Computed values

When an In atom (bonded to 6 O at 2.08 to 2.41 Å) in amorphous InGaZnO4 cooled from the melt at 3 K/ps (defect-free, melt-quenched sample 5) is calculated with r2SCAN with semicore states (remark: such values missed their lab check, which had only other elements; a learned potential made the glass), the ¹¹⁵In nuclear quadrupole coupling constant (C_Q) is 251 MHz.